When ordered SrHf<sub>0.5</sub>Ti<sub>0.5</sub>O<sub>3</sub> in Amm2 ([001]–[100] shear strain: +3.6%) is calculated with PBE (remark: doubtful), the conduction-band effective mass is 2.96 m_e. We ran PET-MAD-S 1.6 (machine-learned potential) on SnBiSbS4 in I-4m2 and found that its mean atomic volume is 25.6 Å^3/atom.